{"compound": "AlOs", "space_group": "Pm-3m, #221", "system": "freestanding 1.06 nm (110) film, 5-atomic-layer-thick film", "method": "DFT-r2SCAN", "g(E_F), electronic density of states per atom at the Fermi level [states/(eV atom)]": 0.926}
{"compound": "Re", "space_group": "P63/mmc", "system": "free-standing 0.65 nm diameter [0001] nanowire, 10 atoms per repeat", "method": "RPBE on rescaled r2SCAN geometries", "g(E_F), electronic density of states per atom at the Fermi level [states/(eV atom)]": 0.889}
{"compound": "Al2Sc", "space_group": "Fd-3m, #227", "system": "randomly located aluminum vacancy defects (V_Al), concentration 9% on the aluminum sublattice, 5.9 per 100 sites overall", "method": "r2SCAN on PBEsol geometries", "g(E_F), electronic density of states per atom at the Fermi level [states/(eV atom)]": 0.70}
{"compound": "Mo3Si", "space_group": "Pm-3n, #223", "system": "suspended 0.78 nm diameter [100]-oriented nanowire, Mo12Si4 per period, 16 atoms in total", "method": "PBEsol on rescaled r2SCAN geometries", "g(E_F), electronic density of states per atom at the Fermi level [states/(eV atom)]": 1.22}